DFT results

PtNi<sub>4</sub> in I4/m, tetragonal, (001)-plane biaxial strain: +2.4%, cell clamped out of plane
functional: PBEsol+SOC
average DOS within approximately ±0.2 eV of the Fermi level: 1.640 states/eV per atom
largest on-site spin moment: 0.637 μB
magnitude of the largest atomic orbital magnetic moment: 0.110 μB

Ag<sub>3</sub>PTe<sub>4</sub> in P-43m, cubic
functional: MACE-MPA-0 (machine-learned potential)
arithmetic mean of the Voigt and Reuss shear moduli: 9.15 GPa
isotropic Young's modulus in the Voigt–Reuss–Hill (VRH) scheme: 25.13 GPa
elastic constant C<sub>11</sub>: 40.78 GPa
elastic constant C<sub>12</sub>: 29.16 GPa
elastic constant C<sub>44</sub>: 12.41 GPa
VRH Poisson's ratio: 0.373